First-principles data

We ran MVS on ScGe (space group Pnma) and found that its mean density of states in a window of roughly ±0.2 eV centred on EF is 0.392 states/eV per atom.

When a (100) film of ZrTiAg (about 9 Å thick, with Cu for the outermost Ag) is calculated with HSE06 hybrid DFT, the mean density of states in a window of roughly ±0.2 eV centred on EF is 0.550 states/eV per atom, the spin polarization around the Fermi energy is 11.69 % and the largest on-site spin moment is 1.331 μB.